Simulation summary

- low-density amorphous InGaZnO₄ (mass density 4.75 g/cm³) containing an H_i defect, model 1 (168 atoms/cell): r2SCAN (remark: a learned potential made the glass; not checked against measurements) average energy across every O site relative to the most stable form found, +1 charge state 0.67 eV, standard deviation of the energy over all O sites, charge +1 0.38 eV